BiSbS3 (Immm), at 6 GPa
functional: r2SCAN+D3(BJ)
mean density of states in a window of roughly ±0.2 eV centred on E_F: 0.270 states/eV per atom

ordered Hf0.8Zr0.2N (#166), at a pressure of 6 GPa
functional: LAK
mean density of states in a window of roughly ±0.2 eV centred on E_F: 0.285 states/eV per atom

HfTa3Si4 (#25)
functional: LDA
mean density of states in a window of roughly ±0.2 eV centred on E_F: 0.466 states/eV per atom

IrPt3 (#123)
functional: r2SCAN
mean density of states in a window of roughly ±0.2 eV centred on E_F: 1.595 states/eV per atom

Ti4CN3 (#65), +1% (100) biaxial strain, out-of-plane dimension fixed
functional: PBEsol
mean density of states in a window of roughly ±0.2 eV centred on E_F: 0.367 states/eV per atom
strain energy per atom: 3.942 meV atom⁻¹
mean in-plane stress σ_∥ (positive = tensile): 6.822 GPa

CrVSe2Te2 (P-6m2), +3% biaxial strain in the (0001) plane
functional: rev-vdW-DF2
mean density of states in a window of roughly ±0.2 eV centred on E_F: 0.663 states/eV per atom
spin polarization near E_F: 40.63 %
highest spin moment of any atom: 2.331 μ_B
strain energy per atom: 21.15 meV atom⁻¹
mean in-plane stress σ_∥ (positive = tensile): -0.962 GPa

HgCu3S4 (#6), at a pressure of 4.5 GPa
functional: PBE
mean density of states in a window of roughly ±0.2 eV centred on E_F: 0.649 states/eV per atom

AuPb4 (#68)
functional: PBE
mean density of states in a window of roughly ±0.2 eV centred on E_F: 0.472 states/eV per atom

Fe2NiSi (#216), at a pressure of 15 GPa
functional: MS2
mean density of states in a window of roughly ±0.2 eV centred on E_F: 0.558 states/eV per atom
Fermi velocity averaged over the Fermi surface: 4.213 10⁵ m/s
spin polarization near E_F: -28.45 %
highest spin moment of any atom: 2.559 μ_B

MoAg (#65), -2% (100) biaxial strain
functional: PBE
mean density of states in a window of roughly ±0.2 eV centred on E_F: 0.729 states/eV per atom
Fermi velocity averaged over the Fermi surface: 5.507 10⁵ m/s
strain energy per atom: 1.385 meV atom⁻¹

In2NSb (R3m), +1.5% uniaxial strain along [11-20], other dimensions held
functional: PBE
mean density of states in a window of roughly ±0.2 eV centred on E_F: 0.313 states/eV per atom

CdCuO2 (P3m1), +1.6% uniaxial strain along [0001]
functional: RPBE+D3
mean density of states in a window of roughly ±0.2 eV centred on E_F: 0.618 states/eV per atom
spin polarization near E_F: -35.18 %
highest spin moment of any atom: 0.490 μ_B

Mg2PtHg (#194)
functional: PBEsol
mean density of states in a window of roughly ±0.2 eV centred on E_F: 0.450 states/eV per atom

Cs (Im-3m), -2.4% uniaxial strain along [001]
functional: r2SCAN+rVV10
mean density of states in a window of roughly ±0.2 eV centred on E_F: 1.176 states/eV per atom
Fermi velocity averaged over the Fermi surface: 6.172 10⁵ m/s

CdSnSeTe (P-6m2)
functional: LDA
mean density of states in a window of roughly ±0.2 eV centred on E_F: 0.290 states/eV per atom

ordered Sn0.3Si0.7 (#160)
functional: PBEsol
mean density of states in a window of roughly ±0.2 eV centred on E_F: 0.071 states/eV per atom